Calculated properties

| Crystal | Symmetry | Functional | Remark | Result |
|---|---|---|---|---|
| Ag2 In2 S1 Se1 Te2 | #5 | DFT (PBEsol) | - | isotropic aggregate VS 1.555 km s⁻¹; θD from the mean sound velocity 169.7 K |
| B1 Cl2 F1 | #63 | optB88-vdW | - | theoretical band-gap energy 4.78 eV |
| Au1 K1 P1 Rb1 | #11 | rev-vdW-DF2 | - | theoretical band-gap energy 0.88 eV |
| Ga3 In2 P3 Se2 Te1 | #25 | HISS | doubtful | theoretical band-gap energy 0.75 eV |
| Ge1 La1 Ni1 | #187 | PET-OMat-S (machine-learned potential) | without LO-TO splitting | maximum zone-center phonon frequency (no LO-TO splitting) 227 cm⁻¹ |
| Pt1 S8 Sn1 Zr2 | #156 | HLE17 | - | electron effective mass m* 0.76 mₑ |
| F1 N2 Rb2 | #12 | r2SCAN meta-GGA | - | average DOS within approximately ±0.4 eV of the Fermi level 0.408 states/eV per atom; highest zone-center phonon frequency of the computed cell 1942 cm⁻¹ |
| Mg2Pt3Si | R-3m | r2SCAN meta-GGA | - | ΔEf -0.88 eV atom⁻¹ |
| Na4Ca4As3P | P-43m | GW (G₀W₀@PBE) | - | theoretical band-gap energy 2.45 eV |
| Al2 W1 | #63 | HSE06 hybrid DFT | - | average DOS within approximately ±0.2 eV of the Fermi level 0.166 states/eV per atom |
| IrAl3 | Cmcm | r2SCAN meta-GGA | - | average DOS within approximately ±0.2 eV of the Fermi level 0.198 states/eV per atom |
| Sc1 Sn1 Zr1 | #107 | AM05 | - | average DOS within approximately ±0.2 eV of the Fermi level 1.549 states/eV per atom; mean magnitude of the group velocity on the Fermi surface 2.310 10⁵ m/s |